DFT results

Q: What does r2SCAN meta-GGA give for HfTa2Ir2CuInSn2 (Imm2)?
A: The ρ is 12.51 g/cm^3, the formation energy ΔE$_{cp}$ relative to the most competing phases is 56 meV atom⁻¹ and the cohesive energy is 5.94 eV/atom.

Task: estimate the HSE06, with the vacuum from r²SCAN+rVV10 result for Tl$_2$BaSiS$_4$ (100) (P2$_1$/c).
Answer: ionization energy of the lowest-energy surface (HSE06) 5.44 eV

Task: estimate the RPA, on RPBE's structures result for PtGaSi (111) (F$\bar{4}$3m) (sites: 2).
Answer: E$_{ads}$(H) from the RPA -0.35 eV, CO adsorption energy (RPA) -0.18 eV and ΔE_H* − ΔE_CO* at the RPA level -0.17 eV

Q: What does r2SCAN meta-GGA give for Zr$_3$SiO$_8$ (I$\bar{4}$2m)?
A: The ρ is 5.53 g/cm^3, the formation energy ΔE$_{cp}$ relative to the most competing phases is 47 meV atom⁻¹ and the cohesive energy is 7.24 eV/atom.

Q: What does r2SCAN meta-GGA give for Mo$_6$ZnP (Pm$\bar{3}$)?
A: The magnetization M is 0.00 μ_B/atom.

Q: What does r2SCAN meta-GGA give for Co$_4$GeSi$_7$ (P$\bar{4}$3m)?
A: The mean atomic volume is 12.7 Å3/atom.

Q: What does r²SCAN+U give for La$_{16}$Ni$_8$O$_{33}$ (P$\bar{4}$)?
A: The ΔH$_f$ is -3.00 eV/atom.

Task: estimate the DFT (PBEsol) result for NpPt$_3$ (P6$_3$/mmc).
Answer: maximum local magnetic moment 2.82 Bohr magnetons, magnetization 0.51 T, magnitude of the spin polarisation P at the Fermi energy 93 % and energy change from FM to the most stable non-FM ordering 18 meV per magnetic atom

Q: What does r2SCAN meta-GGA give for WSi2 (Fddd)?
A: The magnetization M is 0.00 μ_B/atom.

Q: What does r2SCAN meta-GGA give for Ni$_2$PdGe$_2$ (P4/nmm)?
A: The mean atomic volume is 14.9 Å3/atom.

Q: What does HSE06 hybrid DFT give for GeS$_2$ (germanium disulfide) (I$\bar{4}$2d)?
A: The calculated bandgap is 3.76 eV.
Experimentally, GeS2 (amorphous) has an optical gap of 3.07 eV (298 K, Tauc gap).

Q: What does HSEsol give for NaGdCd10O8S4 (P1)?
A: The ρ is 5.87 g/cm^3 and the formation energy ΔE$_{cp}$ relative to the most competing phases is 161 meV atom⁻¹.